Y2Si2O7 [P21/m] (+2% uniaxial strain along [100]) was studied in GGA-PBE, where its harmonic mean of the directional hole effective masses equals 4.628 m_e. GeO$_8$SiSn$_2$ [Cmm2, No. 35] was studied in GGA-PBEsol, where its harmonic mean of the directional hole effective masses equals 1.470 m_e.